Calculations on gaseous RuF2 (name: ruthenium difluoride) with ωB97X-D3(BJ) yield a distance from central Ru to ligand F of 1.877 Å and an angle F-Ru-F of 180 °.
With ωB97X-D3(BJ), we obtain for the product complex for the gas-phase abstraction reaction RuOF4 + SiH3 → RuOF3 + SiH3F (spin doublet) a Ru–F distance (bond broken in the reaction) of 2.25 Å, a Mayer bond order for the ruthenium–fluorine bond that undergoes cleavage in the reaction of 0.20, a Si-F internuclear distance for the bond formed in going from reactants to products of 1.66 Å and a Mayer bond order (MBO) of the Si–F bond created during the reaction of 0.83.
Calculations on gaseous RuF(CO)4⁻ (singlet, anion of: tetracarbonylfluororuthenium) with ωB97X-D3(BJ) yield a R_Ru–F of 2.069 Å, a shortest distance from the central ruthenium atom to a ligand carbon atom of 1.847 Å, a longest center-to-ligand Ru–C distance of 1.938 Å, a minimum C-Ru-C angle of 92 °, a widest C–Ru–C angle of 120 ° and a minimum C-Ru-F angle of 87 °.
With PBE0-D3(BJ), we obtain for gaseous RuOF3 a ruthenium-fluorine bond length (central atom to ligand atom) of 1.845 Å, a ruthenium-oxygen bond length (central atom to ligand atom) of 1.616 Å, a net atomic charge of the central Ru (IAO analysis) of 1.84 e and a QTAIM charge on the central Ru atom of 2.20 e.
Calculations on the gas-phase ligand-exchange reaction RuOF4 + Al(CH3)3 → RuO(CH3)F3 + Al(CH3)2F with ωB97X-D3(BJ) yield a Ru–F bond distance (reacting bond, first reactant) of 1.83 Å, a first-reactant Mayer bond order for the Ru–F bond that undergoes reaction of 0.83, a Hirshfeld stockholder charge of the first reactant's ruthenium atom of 1.00 e, an Al–C interatomic distance for the bond undergoing reaction in the second reactant of 1.96 Å, a Mayer bond order of the reacting Al-C bond in the second reactant of 1.05 and a Hirshfeld atomic charge q(Al) in the second reactant of 0.59 e.
Calculations on gaseous RuF2(CO)⁻ (doublet, anion of: carbonyldifluororuthenium) with ωB97X-D3(BJ) yield a distance from central Ru to ligand F of 1.956 Å, a R_Ru–C of 1.748 Å, a carbon–ruthenium–fluorine angle of 102 ° and an angle F-Ru-F of 156 °.
With ωB97X-D3(BJ), we obtain for the gas-phase ligand-exchange reaction RuF5 + Al(CH3)3 → Ru(CH3)F4 + Al(CH3)2F a Ru–F bond distance (reacting bond, first reactant) of 1.83 Å, a first-reactant Mayer bond order for the Ru–F bond that undergoes reaction of 0.89, a Hirshfeld stockholder charge of the first reactant's ruthenium atom of 1.02 e, an Al–C interatomic distance for the bond undergoing reaction in the second reactant of 1.96 Å, a Mayer bond order of the reacting Al-C bond in the second reactant of 1.05 and a Hirshfeld atomic charge q(Al) in the second reactant of 0.59 e.
Calculations on gaseous RuF(CO)⁻ (triplet, anion of: carbonylfluororuthenium) with ωB97X-D3(BJ) yield a R_Ru–F of 2.036 Å, a R_Ru–C of 1.793 Å and a carbon–ruthenium–fluorine angle of 180 °.
Calculations on the reactant adduct in the vapor-phase ligand-exchange step RuF5 + Al(CH3)3 → Ru(CH3)F4 + Al(CH3)2F (on the quartet potential energy surface) with ωB97X-D3(BJ) yield a Ru–F distance (bond broken in the reaction) of 2.10 Å, a Mayer bond order for the ruthenium–fluorine bond that undergoes cleavage in the reaction of 0.28, an Al–C distance (bond broken in the reaction) of 2.38 Å, a Mayer bond order for the aluminum–carbon bond that undergoes cleavage in the reaction of 0.46, a Ru-C internuclear distance for the bond formed in going from reactants to products of 4.32 Å and a Mayer bond order (MBO) of the Ru–C bond created during the reaction of 0.00.
With ωB97X-D3(BJ), we obtain for the product complex of the gas-phase ligand exchange RuF5 + Si2H6 → RuHF4 + SiH3SiH2F (quartet) a Ru–F distance (bond broken in the reaction) of 3.25 Å, a Mayer bond order for the ruthenium–fluorine bond that undergoes cleavage in the reaction of 0.02, a Si–H distance (bond broken in the reaction) of 3.11 Å, a Mayer bond order for the silicon–hydrogen bond that undergoes cleavage in the reaction of 0.00, a Ru-H internuclear distance for the bond formed in going from reactants to products of 1.55 Å and a Mayer bond order (MBO) of the Ru–H bond created during the reaction of 0.87.
With ωB97X-D3(BJ), we obtain for gaseous RuFCl⁻ (quartet, anion of: chlorofluororuthenium) a R_Ru–F of 1.967 Å, a R_Ru–Cl of 2.300 Å and a chlorine–ruthenium–fluorine angle of 180 °.
Calculations on gaseous RuF2(CO)2⁻ (doublet, anion of: dicarbonyldifluororuthenium) with ωB97X-D3(BJ) yield a distance from central Ru to ligand F of 2.002 Å, a distance from central Ru to ligand C of 1.839 Å, an angle C-Ru-C of 89 °, a minimum C-Ru-F angle of 92 °, a widest C–Ru–F angle of 178 ° and an angle F-Ru-F of 86 °.
Calculations on the gas-phase ligand-exchange reaction RuF5 + Zn(C2H5)2 → Ru(C2H5)F4 + Zn(C2H5)F with ωB97X-D3(BJ) yield a Ru–F bond distance (reacting bond, first reactant) of 1.83 Å, a first-reactant Mayer bond order for the Ru–F bond that undergoes reaction of 0.89, a Hirshfeld stockholder charge of the first reactant's ruthenium atom of 1.02 e, a Zn–C interatomic distance for the bond undergoing reaction in the second reactant of 1.96 Å, a Mayer bond order of the reacting Zn-C bond in the second reactant of 0.97 and a Hirshfeld atomic charge q(Zn) in the second reactant of 0.48 e.
Calculations on the reactant adduct in the vapor-phase ligand-exchange step RuF5 + BH3 → RuHF4 + BH2F (on the quartet potential energy surface) with ωB97X-D3(BJ) yield a Ru–F distance (bond broken in the reaction) of 2.19 Å, a Mayer bond order for the ruthenium–fluorine bond that undergoes cleavage in the reaction of 0.22, a B–H distance (bond broken in the reaction) of 1.28 Å, a Mayer bond order for the boron–hydrogen bond that undergoes cleavage in the reaction of 0.68, a Ru-H internuclear distance for the bond formed in going from reactants to products of 3.27 Å and a Mayer bond order (MBO) of the Ru–H bond created during the reaction of 0.00.
Calculations on the gas-phase ligand-exchange reaction RuF5 + AlH3 → RuHF4 + AlH2F with ωB97X-D3(BJ) yield a Ru–F bond distance (reacting bond, first reactant) of 1.83 Å, a first-reactant Mayer bond order for the Ru–F bond that undergoes reaction of 0.89, a Hirshfeld stockholder charge of the first reactant's ruthenium atom of 1.02 e, an Al–H interatomic distance for the bond undergoing reaction in the second reactant of 1.59 Å, a Mayer bond order of the reacting Al-H bond in the second reactant of 0.95 and a Hirshfeld atomic charge q(Al) in the second reactant of 0.49 e.
Calculations on the post-reaction complex of the abstraction RuF5 + H → RuF4 + HF in the gas phase (quintet) with ωB97X-D3(BJ) yield a Ru–F distance (bond broken in the reaction) of 2.44 Å, a Mayer bond order for the ruthenium–fluorine bond that undergoes cleavage in the reaction of 0.19, a H-F internuclear distance for the bond formed in going from reactants to products of 0.94 Å and a Mayer bond order (MBO) of the H–F bond created during the reaction of 0.92.
Calculations on the gas-phase ligand-exchange reaction RuF5 + AlH(CH3)2 → RuHF4 + Al(CH3)2F with ωB97X-D3(BJ) yield a Ru–F bond distance (reacting bond, first reactant) of 1.83 Å, a first-reactant Mayer bond order for the Ru–F bond that undergoes reaction of 0.89, a Hirshfeld stockholder charge of the first reactant's ruthenium atom of 1.02 e, an Al–H interatomic distance for the bond undergoing reaction in the second reactant of 1.59 Å, a Mayer bond order of the reacting Al-H bond in the second reactant of 0.94 and a Hirshfeld atomic charge q(Al) in the second reactant of 0.55 e.
Calculations on gaseous RuF4 with PBE0-D3(BJ) yield a d_Ru-F (central atom-ligand bond) of 1.836 Å, a central Ru atomic charge from intrinsic atomic orbitals of 1.95 e and a q_Bader(Ru), central atom of 2.22 e.
Calculations on gaseous RuOF2 with PBE0-D3(BJ) (remark: a ground state's spin is unsure) yield a ruthenium-fluorine bond length (central atom to ligand atom) of 1.841 Å, a ruthenium-oxygen bond length (central atom to ligand atom) of 1.595 Å, a net atomic charge of the central Ru (IAO analysis) of 1.41 e and a QTAIM charge on the central Ru atom of 1.77 e.
Calculations on gaseous RuF2Cl (name: chlorodifluororuthenium) with ωB97X-D3(BJ) yield a distance from central Ru to ligand F of 1.842 Å, a R_Ru–Cl of 2.210 Å, a chlorine–ruthenium–fluorine angle of 99 ° and an angle F-Ru-F of 161 °.